Simulation summary

Within LAK on r²SCAN geometries, an O atom (bonded to 2 Ga and 1 Zn; to 2 Ga and 2 Zn without the defect; 2.62 Å from the defect) at an O vacancy (charge +2; the missing O was bonded to 1 In, 1 Ga and 2 Zn; nearest metals Zn at 2.2 Å, Zn at 2.4 Å, Ga at 2.5 Å, In at 2.6 Å and Ga at 3.5 Å) in am-InGaZnO4 (remark: such values missed their lab check; a learned potential made the glass) is found to have a ¹⁷O quadrupole coupling constant (C_Q) of 3.24 MHz.

Within TASK, a Ge vacancy near the interface of pseudomorphic Ge on Si(001) (Δz = 2.2 Å into Ge from interface 1, site with coordination 4 (all Ge)) (remark: one site in one model; the same calculation in HSE06 missed its lab check) is found to have an effective correlation energy U (negative for negative-U behavior), charge state -1 of 0.31 eV.

Within RPBE, ruthenium metal (Fm-3m) (uniaxial tension along [100] superimposed on a constant hydrostatic tensile stress of 2 GPa, other stress components relaxed, stress and strain relative to the hydrostatic state) (remark: past the first instability in r2SCAN) is found to have a true stress at 7.5% tensile strain of 21.5 GPa, a true stress at 10% tensile strain of 27.5 GPa, a true stress at 12.5% tensile strain of 32.8 GPa, a true stress at 15% tensile strain of 37.1 GPa, a true stress at 17.5% tensile strain of 40.2 GPa and a true stress at 20% tensile strain of 42.0 GPa.

Within r²SCAN+rVV10, the reaction Si-H* + Al(acac)3 → Si-Al(acac)2* + Hacac (ligand exchange on a hydrogen-ended surface) on Si(100)-(2×1), with one H on each dimer atom (1.18 nm² cell) (remark: crowded by its periodic images) is found to have a vibrational zero-point contribution to the energy barrier from the adsorbed state of 0.00 eV and a zero-point vibrational energy (ZPVE) correction to the transition state energy with respect to the isolated reactants of 0.00 eV.

Within r²SCAN+rVV10, a freestanding (101)-oriented HfO2 thin film 8 cation layers thick, cut from the ferroelectric orthorhombic Pca2_1 phase (polar axis along c, under -1.5% biaxial strain, 1 OH⁻ adsorbed on the positive surface and 1 H⁺ on the negative surface per 35 Å² cell) (remark: not checked against measurements; the bare film is only metastable; sensitive to the arrangement of H) is found to have an ionization potential change ΔI compared with the bare slab (bulk valence band top to vacuum level, both faces averaged) of -0.49 eV.

Within PBEsol on r²SCAN geometries, chromium diffusing by the vacancy mechanism in niobium diboride (P6/mmm) (Nb-site substitutional–vacancy pair, vacancy also on the Nb site) (remark: the same calculation in r2SCAN missed its lab check) is found to have an E_a for diffusion at constant c_v of 5.46 eV.

Within DFT (r2SCAN), Y on Hf's site next to a vacancy of O in HfZrO4 (Pc) (an ordered alloy, in its lowest form at each charge) (remark: not checked against measurements) is found to have a relaxation volume at charge +1, Fermi level at the top of the valence band of 5.7 Å3, a trace of the relaxation volume tensor for q = +1, E_F at the CBM of 7.8 Å3, a gradient of formation energy against tensile biaxial strain, (001) plane, charge +1, p-type limit (E_F at VBM) of -62 meV/% and a rate of change of formation energy with axial tensile strain, stress applied along [100] only, charge +1, electron chemical potential at the valence band maximum of -35 meV/%.

Within HSE06 on r²SCAN geometries, an O atom (bonded to 3 In and 1 Zn at 1.97 to 2.29 Å) in amorphous indium zinc oxide with an atomic In:Zn ratio of 5:1 (non-defective cell, melt-quench realization 5) (remark: such values missed their lab check; a learned potential made the glass) is found to have a ¹⁷O quadrupole coupling constant (C_Q) of 1.06 MHz.

Within ωB97X-D3(BJ), gaseous FeCpMe(CO)2⁺ (doublet, cation of: dicarbonyl(cyclopentadienyl)(methyl)iron) is found to have a shortest center-to-ligand Fe-C distance of 1.854 angstrom, a longest Fe–C distance from the central atom to a ligand of 2.164 angstrom, a smallest carbon–iron–carbon angle of 84 °, a largest C–Fe–C bond angle of 94 °, a smallest angle between the Fe–C and Fe–Cp vectors of 125 ° and a maximum C–Fe–Cp_cent angle of 126 °.

Within DFT-PBEsol, an ordered alloy with carbon at a site fraction x = 1/16 on the germanium sublattice of germanium (Fd-3m) (electrically neutral F-43m cell of Ge15C, tensile test along [111], fully relaxed apart from the imposed strain) is found to have a true stress at 1% tensile strain of 1.18 GPa, a true stress at 2.5% tensile strain of 3.06 GPa, a true stress at 5% tensile strain of 6.08 GPa, a true stress at 7.5% tensile strain of 8.64 GPa, a true stress at 10% tensile strain of 10.4 GPa and a true stress at 11.2% tensile strain of 10.6 GPa.

An O atom (bonded to 1 In and 2 Ga; to 2 In and 1 Ga without the defect; 1.79 Å from the defect) at an O vacancy (charge +2; the missing O was bonded to 1 In and 2 Ga; nearest metals Ga at 2.1 Å, In at 2.3 Å, Ga at 2.4 Å, Ga at 3.0 Å and In at 3.5 Å) in amorphous In-Ga oxide (In:Ga = 1:1) was studied in DFT (r2SCAN) (remark: such values missed their lab check; a learned potential made the glass), where its ¹⁷O quadrupole coupling constant (C_Q) equals 5.03 MHz and its η_Q equals 0.74.

Within hybrid DFT (HSE06), tellurium replacing arsenic next to a gallium vacancy defect (Te(As)–Vac(Ga)) in gallium(III) arsenide (total spin moment of 1 μB in the -1 charge state and 0 μB in the -2 charge state) (remark: from an extrapolated curve; such values missed their lab check) is found to have an E(q = -1, R_eq of q = -2) − E(q = -1, R_eq of q = -1) of 0.14 eV and a S_HR in charge state -1, from the geometry of charge state -2 of 12.

Within DFT-PBEsol, one Rh adatom at the A step of Al(111), the step with a square microfacet (remark: the same calculation in r2SCAN+rVV10 missed its lab check on metal adatoms; the adatom is metastable, as it's lower once it enters or rearranges the surface) is found to have an E_ads at the step foot (vs. free atom, negative = bound) of -7.721 eV.

The etch step (*N)2(*NH)SiH + HF(g) → (*N)(*NH)SiHF + *NH (HF breaking the Si-N back bond (to *N)) on (0001) face of β-Si3N4 carrying 6.0 Si–H and 6.0 NH per nm² (simulation box with 1.50 nm² in-plane area) was studied in HSE06-D3(BJ)//r²SCAN+rVV10 with a ωB97M-V cluster correction (remark: not checked against measurements), where its energy change on adsorption of the intact reactant (negative if bound) equals -0.45 eV and its reaction energy from separated reactants to product equals 0.00 eV.

Within PBEsol on rescaled r²SCAN geometries, oxygen trapped by the molybdenum vacancy in molybdenum disilicide (I4/mmm) (oxygen with 3 Si in its first coordination shell) (remark: not checked against measurements) is found to have a binding energy of interstitial oxygen to the vacancy excluding ZPE (positive for attraction) of 3.11 eV and a zero-point-corrected vacancy binding energy E_bind of interstitial O (ZPE from r2SCAN, positive when binding is favorable) of 3.12 eV.

an extra Mo atom in hydrogenated amorphous silicon carbonitride (SiCN:H) with 21% H (mean over cells' lowest sites) was studied in r²SCAN+rVV10 on r²SCAN geometries (remark: not checked against measurements; the glass is a bond-switching model; the guest binds to a flaw of the glass in some cells), where its transition level ε(3+/1+) measured from the VBM equals 0.08 eV and its transition level ε(1+/0) measured from the VBM equals 0.36 eV.

the gas-phase oxidative addition of CH3CH2I to the Rh amidinate Rh(Me-amd)(CO)2 to give Rh(Me-amd)(C2H5)I(CO)2 (Me-amd: N,N'-dimethylacetamidinate) was studied in ωB97X-D3(BJ), where its Hirshfeld charge of Rh in the first reactant equals 0.22 e, its bond distance d(C–I) (reactant 2, reacting bond) equals 2.13 angstrom, its Mayer bond order of the reacting C-I bond in the second reactant equals 1.03 and its Hirshfeld charge of the reacting C atom in the second reactant equals -0.08 e.

Within CCSD(T)//ωB97X-D3(BJ), the gas-phase dissociative ionization e⁻ + NiCl2(OMe2) → NiCl(OMe2) + Cl⁺ + 2 e⁻ (remark: not checked against measurements) is found to have a reaction threshold energy from thermochemistry at 0 K of 16.10 eV.

the surface vacancy V_Si on Si/W-terminated WSi2(103) (C11b phase) (without surface reconstruction) was studied in DFT (r2SCAN) (remark: not checked against measurements; this ideal face wouldn't be stable in equilibrium), where its jump attempt frequency across [010] in Vineyard's harmonic transition state theory equals 150 THz and its magnitude of the imaginary frequency at the saddle point, across [010] equals 4.3 THz.

An O atom (bonded to 1 In and 2 Ga; 3.06 Å from the defect) at an O vacancy (charge +2; the missing O was bonded to 2 Ga; nearest metals Ga at 1.9 Å, Ga at 2.7 Å, Ga at 2.8 Å, In at 2.8 Å and Ga at 3.1 Å) in amorphous In-Ga oxide (In:Ga = 1:2) was studied in HSE06 on r²SCAN geometries (remark: such values missed their lab check; a learned potential made the glass), where its ¹⁷O quadrupole coupling constant (C_Q) equals 4.97 MHz.

Within TASK on r²SCAN geometries, InN (space group P63mc) with 2.78% S occupancy of the N sites (8.9×10²⁰ S atoms per cm³) (without spin-orbit coupling, periodic arrangement of neutral dopant atoms, undoped bulk r2SCAN cell dimensions) (remark: not checked against measurements) is found to have a shift of the valence band maximum on doping, referenced to the host atomic cores of -0.041 eV, a remaining spectral weight at the top of the valence band of 97 %, a proportion of the VBM wavefunction residing on S of 0.7 %, a host-core-aligned shift of the conduction band minimum (CBM) with doping of -0.027 eV, a spectral weight retained by the conduction band edge of 98 % and a proportion of the CBM wavefunction residing on S of 0.9 %.

the reaction IrCl3(g) + SiH3N(CH3)2(g) → Ir(N(CH3)2)Cl2(g) + SiH3Cl(g) (ligand exchange) was studied in r²SCAN-D4//ωB97X-D3(BJ) (remark: not checked against measurements; strong spin-orbit coupling is left out), where its activation enthalpy ΔH‡ at 298 K for the triplet pathway from isolated reactants equals -76.5 kJ/mol.

An O atom (bonded to 1 In and 3 Zn; 2.85 Å from the defect) at interstitial H (charge -1; as a hydroxyl; nearest metals Zn at 2.3 Å, Zn at 2.4 Å, Zn at 2.5 Å, In at 2.5 Å and Zn at 2.8 Å) in amorphous In-Ga-Zn oxide (In:Ga:Zn = 5:1:6) was studied in HSE06 on r²SCAN geometries (remark: such values missed their lab check; a learned potential made the glass; it may ionize in a larger cell; metals trap two of the electrons, and in HSE06 such forms are almost never as stable as charge +1), where its ¹⁷O quadrupole coupling constant (C_Q) equals -1.14 MHz.

a shorted capacitor of polar (Pca21) Hf0.5Zr0.5O2 (001) between Si-ended CoSi2(001) electrodes (8 cation planes thick, ordered alloy, fluorite-type CoSi2 strained to fit the film, abrupt single-domain model, polarization counted from cubic fluorite, with 1/2 O removed and 1/2 F added for each outermost cation at its top interface, polarized toward the top interface) was studied in PBEsol with a finer k-mesh on r²SCAN+rVV10 geometries (remark: the same calculation in HSE06 missed its lab check; the electrode is strained by up to 5.1%), where its electron barrier height for polarization directed away from the interface equals 1.34 eV, its electron Schottky barrier height with polarization pointing toward the interface equals 1.63 eV, its hole Schottky barrier height with polarization pointing away from the interface equals 2.68 eV and its E_F − E_V at the interface that the polarisation points towards equals 2.40 eV.